First-principles data

Cl transfer to the surface (WO2Cl2* → WO2Cl* + Cl*) on the Si-terminated (112) slab of tetragonal WSi2 with a preadsorbed H layer of 7.2 atoms nm⁻², 1.24 nm² cell by harmonic transition-state theory on r2SCAN+rVV10//rev-vdW-DF2 (remark: the same calculation in rev-vdW-DF2 missed its lab check on clean surfaces' barriers; the saddle has no imaginary mode on a rigid slab; the layer rearranges into a higher form than its reference, and a lower one may exist; may be too fast, as any rise to the separated fragments isn't counted) => log10 of the reactive uptake coefficient at 300 °C, excluding site blocking by the layer 0.0
the reaction Ru(CH3)Cp(CO)2* → RuCp(CO)2* + CH3* on Ru(0001) precovered with 1.9 (Cp) per nm², 1.59 nm² cell by harmonic transition-state theory on RPBE//rev-vdW-DF2 (remark: may be too fast, as any rise to the separated fragments isn't counted) => log10 of the reactive uptake coefficient at 300 °C, excluding site blocking by the layer -12.8
SiH2Cl2* dissociation into SiH2Cl* and Cl* on Si-terminated TaSi2(10-12) with 15.7 preadsorbed F atoms per nm², 1.53 nm² cell by harmonic transition-state theory on r2SCAN+rVV10//rev-vdW-DF2 (remark: the same calculation in rev-vdW-DF2 missed its lab check on clean surfaces' barriers; the layer has a lower arrangement that the search missed; the surface itself rearranges; counts from the reactant's rearranged layer; the top may be too high, as its layer is in a higher form than the reactant's; the search may have missed a lower arrangement of the layer; may include a further rebuilding of the surface) => log10 of the reactive uptake coefficient at 300 °C, excluding site blocking by the layer -29.0
reaction HCOOH* → HCO* + OH* on Rh(111) precovered with 1.9 (Cp) per nm², 1.57 nm² cell by harmonic transition-state theory on RPBE//rev-vdW-DF2 (remark: any barrier to entering the layer is left out) => log10 of the reactive uptake coefficient at 300 °C, excluding site blocking by the layer -12.0
the reaction CH3OH* → CH2OH* + H* on Mo(110) precovered with 5.3 Cl per nm², 1.12 nm² cell by harmonic transition-state theory on rev-vdW-DF2 (remark: this method missed its lab check on clean surfaces' barriers; the barrier may be too high, as the path starts above the reactants' lowest state; any barrier to entering the layer is left out) => log10 of the reactive uptake coefficient at 300 °C, excluding site blocking by the layer -5.9
reaction HCl* → Cl* + H* on Si-terminated CoSi2(111) precovered with 9.9 Cl per nm², 1.12 nm² cell by harmonic transition-state theory on r2SCAN+rVV10//rev-vdW-DF2 (remark: the same calculation in rev-vdW-DF2 missed its lab check on clean surfaces' barriers; the layer has a lower arrangement that the search missed; the surface itself rearranges; counts from the reactant's rearranged layer; may include a further rebuilding of the surface) => log10 of the reactive uptake coefficient at 300 °C, excluding site blocking by the layer -10.5
reaction Si2Cl6* → SiCl2SiCl3* + Cl* on Si-terminated PtSi(011) (axes b < a < c) precovered with 3.8 PF3 per nm², 1.58 nm² cell by harmonic transition-state theory on RPBE//rev-vdW-DF2 (remark: the layer has a lower arrangement that the search missed; the surface itself rearranges; DFT didn't follow the whole path; may be too fast, as any rise to the separated fragments isn't counted) => log10 of the reactive uptake coefficient at 300 °C, excluding site blocking by the layer -33.4
bond cleavage in SiH4* to yield SiH3* and H* on Ir(211) with an acetylacetonate adlayer of 1.6 ligands nm⁻², 1.82 nm² cell, acac: acetylacetonate by harmonic transition-state theory on RPBE//rev-vdW-DF2 (remark: the layer has a lower arrangement that the search missed; counts from the reactant's rearranged layer; the search may have missed a lower arrangement of the layer; the saddle is mainly another motion than the bond's breaking; further bonds break past the saddle) => log10 of the reactive uptake coefficient at 300 °C, excluding site blocking by the layer -14.0
SiH3SiH2–H bond-breaking step Si2H6* → SiH3SiH2* + H* on Si-terminated NbSi2(10-12) with 7.8 CH3O nm⁻² preadsorbed, 1.53 nm² cell by harmonic transition-state theory on r2SCAN+rVV10//rev-vdW-DF2 (remark: the same calculation in rev-vdW-DF2 missed its lab check on clean surfaces' barriers; the surface itself rearranges; the barrier may be far too high, as the top wasn't joined to the reactant; no saddle, as the path falls straight to the products) => log10 of the reactive uptake coefficient at 300 °C, excluding site blocking by the layer -12.9
reaction Mo((CH3)3CN)2(N(CH3)2)2* → Mo((CH3)3CN)(N(CH3)2)2* + (CH3)3CN* on Si-terminated tetragonal MoSi2(112) precovered with 19.4 Mo per nm², 1.65 nm² cell by harmonic transition-state theory on rev-vdW-DF2 (remark: this method missed its lab check on clean surfaces' barriers; only an estimate, as no saddle converged; may be too fast, as any rise to the separated fragments isn't counted) => log10 γ at 300 °C, γ = reaction probability per gas-surface collision 0.0
reaction Al(CH3)2Cl* → Al(CH3)2* + Cl* on Al-terminated θ-CuAl2(001) precovered with 2.2 Me-amd per nm², 1.83 nm² cell, Me-amd: N,N'-dimethylacetamidinate by harmonic transition-state theory on RPBE//rev-vdW-DF2 (remark: the layer has a lower arrangement that the search missed; counts from the reactant's rearranged layer; the top may be too high, as its layer is in a higher form than the reactant's; may be too fast, as any rise to the separated fragments isn't counted) => log10 of the reactive uptake coefficient at 300 °C, excluding site blocking by the layer -9.8
the reaction Ru(C6H6)(chd)* → Ru(cyclo[CH2CHCHCHCHCH])(C6H6)* + H* on Al-terminated RuAl(100) precovered with 1.9 CH3CH(CH2)CH3 per nm², 1.61 nm² cell, chd: 1,3-cyclohexadiene by harmonic transition-state theory on RPBE//rev-vdW-DF2 (remark: may be too fast, as any rise to the separated fragments isn't counted) => log10 of the reactive uptake coefficient at 300 °C, excluding site blocking by the layer -21.1
the reaction MoF6* → MoF5* + F* on Si-terminated Mo3Si(110) precovered with 5.9 CH3 per nm², 1.35 nm² cell by harmonic transition-state theory on optB88-vdW//rev-vdW-DF2 (remark: the same calculation in rev-vdW-DF2 missed its lab check on clean surfaces' barriers; the layer rearranges into a higher form than its reference, and a lower one may exist; any barrier to entering the layer is left out; DFT didn't follow the whole path; may be too fast, as any rise to the separated fragments isn't counted) => log10 of the reactive uptake coefficient at 300 °C, excluding site blocking by the layer 0.0
the reaction Ti(CH3)Cl3* → TiCl3* + CH3* on Si-terminated C54-TiSi2(111) precovered with 17.6 Ti per nm², 1.36 nm² cell by harmonic transition-state theory on r2SCAN+rVV10//rev-vdW-DF2 (remark: the same calculation in rev-vdW-DF2 missed its lab check on clean surfaces' barriers; may be too fast, as any rise to the separated fragments isn't counted) => log10 γ at 300 °C, γ = reaction probability per gas-surface collision 0.0
the reaction AlH(CH3)2* → Al(CH3)2* + H* on Al-terminated Al3Ti(110) precovered with 3.6 N(CH3)2 per nm², 1.4 nm² cell by harmonic transition-state theory on optB88-vdW//rev-vdW-DF2 (remark: the same calculation in rev-vdW-DF2 missed its lab check on clean surfaces' barriers; the layer rearranges into a higher form than its reference, and a lower one may exist; any barrier to entering the layer is left out; only an estimate, as no saddle converged) => log10 of the reactive uptake coefficient at 300 °C, excluding site blocking by the layer 0.0
reaction Ni(CH2CHCH2)(Cp)* → Ni(CH2CHCH)(Cp)* + H* on Si-terminated NiSi2(111) precovered with 5.2 CH3 per nm², 1.15 nm² cell by harmonic transition-state theory on RPBE//rev-vdW-DF2 (remark: may be too fast, as any rise to the separated fragments isn't counted) => log10 of the reactive uptake coefficient at 300 °C, excluding site blocking by the layer -26.3
SiHCl3* → SiCl3* + H* over Ni-terminated δ-Ni2Si(100) (axes b < a < c) in the presence of 5.7 Cl per nm², 1.05 nm² cell by harmonic transition-state theory on RPBE//rev-vdW-DF2 (remark: may be too fast, as any rise to the separated fragments isn't counted) => log10 of the reactive uptake coefficient at 300 °C, excluding site blocking by the layer -9.9
the reaction Si3H8* → SiH3SiH2SiH2* + H* on Ni/Si-terminated NiSi(111) precovered with 1.9 dmap per nm², 1.54 nm² cell, dmap: 1-dimethylamino-2-propoxide by harmonic transition-state theory on rev-vdW-DF2 (remark: this method missed its lab check on clean surfaces' barriers; the layer has a lower arrangement that the search missed; getting through the layer probably has a higher barrier; no saddle, as the path falls straight to the products) => log10 of the reactive uptake coefficient at 300 °C, excluding site blocking by the layer -0.5